Computed values

rev-vdW-DF2 on r2SCAN+rVV10 geometries predicts that the reaction W-O + NH3 → W-NH2 + H-O of one molecule with one W-O bond in glassy WO3 (for cleavage of one 1.94 Å bond selected for a low transition-state energy, where the attacked W has 5 O neighbors and the departing O has 2 W neighbors, with an W–O–W angle of 105°) (remark: the same calculation in r2SCAN+rVV10 missed its lab check on reaction energies; a learned potential made the glass; other bonds change too; its cells are open ones, with large voids; the search is unsure in glasses with a metal; counted from a lower form of the glass) has a reaction energy (from the free gas and the empty glass, negative if favourable) of -0.63 eV.

PBEsol at r2SCAN's lattice predicts that a pair made of a Ga substitutional on Si and a P substitutional on Ge (GaSi–PGe) in zinc-blende SiGe (ordered alloy, charge state 0, C_3v symmetry) has a mean distance from P to 3 Si neighbours (for the defect's P, 64-site cell, one k-point) of 2.335 Å.

DFT (r2SCAN) gives a pair made of a Ta substitutional on Zr and an Y substitutional on Zr (TaZr–YZr) in monoclinic zirconia (space group P2_1/c, no. 14) (q = 0) (remark: such values missed their lab check) an initial-state O 1s binding-energy shift from the perfect crystal (one atom 0.6 Å from the defect's centre) of 0.12 eV, an initial-state O 1s binding-energy shift from the perfect crystal (one atom 2.4 Å from the defect's centre, the lower in value of 2 sorts there) of -0.28 eV, an initial-state O 1s binding-energy shift from the perfect crystal (one atom 2.4 Å from the defect's centre, the higher in value of 2 sorts there) of 0.27 eV, an initial-state O 1s binding-energy shift from the perfect crystal (one atom 2.5 Å from the defect's centre) of -0.29 eV, an initial-state O 1s binding-energy shift from the perfect crystal (one atom 2.8 Å from the defect's centre) of 0.49 eV and an initial-state O 1s binding-energy shift from the perfect crystal (one atom 2.9 Å from the defect's centre) of 0.12 eV.

DFT (r2SCAN) gives a Ga atom (bonded to 4 O; 3.52 Å from the defect) at an O vacancy (charge +2; the missing O was bonded to 2 Ga and 1 Zn; nearest metals Zn at 2.5 Å, Ga at 2.9 Å, Ga at 2.9 Å, Zn at 2.9 Å and Ga at 3.1 Å) in amorphous ternary oxide containing gallium and zinc in a mole ratio of 1 to 1 (remark: not checked against measurements; a learned potential made the glass; includes a lasting rearrangement of the glass; without the cell's charged background, about 0.2 eV higher per unit of positive charge; with the core hole its sign may differ) an initial-state Ga 1s binding-energy shift (relative to its element's mean in the defect-free film) of -0.22 eV and an initial-state Ga 1s binding-energy shift (relative to the same atom without the defect) of -0.45 eV.

r2SCAN+rVV10//rev-vdW-DF2 predicts that the elementary step SiI3* → SiI2* + I* on the Si-terminated (210) surface of HfSi (cell with b < c < a) (remark: the same calculation in rev-vdW-DF2 missed its lab check; an adsorbate has partly split; further bonds break past the saddle) has an activation barrier from the adsorbed reactant of 0.02 eV.

DFT (LDA) predicts that the P21/c monoclinic phase of ZrO2 with Y dopants on 9.38% of cation sites and V co-dopants on 9.38% (zero external stress, random alloy modelled by one Zr26Y3V3O64 SQS) (remark: not checked against measurements; the polar phase is strongly distorted) has an energy relative to the polar Pca21 phase of -11.5 meV per formula unit.

r2SCAN ΔSCF on r2SCAN+rVV10 geometries gives a C atom (in C2H6NSb; bonded to 3 H and N; one of 2 alike) of the adsorbed product of the step O-H* + O-Sb(NMe2)2* → (O)2Sb(NMe2)* + HNMe2 (earlier: Sb(NMe2)3 binds at O-H and loses NMe2 as HNMe2) on amorphous SiO2 surface at a coverage of 4.1 OH per nm² (adsorbed at an areal density of 0.69/nm²) (remark: not checked against measurements; one small patch, and a learned potential made the glass; the surface is metastable, as it has a lower form; the product may have lower forms) an initial-state part of the C 1s shift (relative to C bonded to 3 H and N in gaseous Sb(NMe2)3) of 0.65 eV.

r2SCAN+rVV10 gives ClF3 adsorbed on hydroxylated m-HfO2(001), 7.6 bridging OH nm⁻² (non-dissociative adsorption, θ = 0.95 nm⁻²) (remark: partly dissociated, with a bond stretched by over 18%; at best metastable, as a reacted form is lower in r2SCAN+rVV10) a net Bader charge on the adsorbate of -0.29 e and a vacuum level shift on adsorption of 0.33 eV.

ωB97M-V//r2SCAN+rVV10 predicts that the reaction Pb(HCOO)* + F* → Pb vacancy + PbF(HCOO)(g) at a top Pb atom (originally bonded to 7 F) on β-phase PbF2(111) (A = 1.35 nm² per surface cell) (remark: not checked against measurements; may include a rearrangement of the surface; the vacancy's form may be peculiar to r2SCAN+rVV10) has a desorption energy of the etch product of 2.70 eV.

DFT (r2SCAN) gives Hf on Ta's site in amorphous Ta50Si20N30 (mean over sites) (remark: not checked against measurements; a learned potential made the glass) a substitution energy (against bulk Hf and bulk Ta) of -0.75 eV.

RPBE ΔSCF on r2SCAN+rVV10 geometries gives an N atom (bonded to 2 C and Ge, and to Cu of the surface) of intact adsorbed Ge(NMe2)4 on bare Cu(111) (coverage 1.14 per nm²) (remark: its lab check passed, but had no case like this; the hole is probably overscreened in this small cell) a core-level N 1s binding energy (from the Fermi level, calibrated to one measured line) of 399.39 eV.

PBEsol on HSE06 geometries predicts that interstitial Ir (Ir_{i}) in α-alumina (space group R-3c, no. 167) (charge +2, spin 1/2, about Ci symmetry, nucleus: Al with 6 O at 1.78 to 2.15 Å, 2.29 Å from the atom with the most spin, mean of 2 alike) (remark: the isotropic part lacks core polarization) has an isotropic ²⁷Al hyperfine coupling a of -6.31 MHz and an axial ²⁷Al hyperfine coupling b (A∥ = a + 2b) of 0.89 MHz.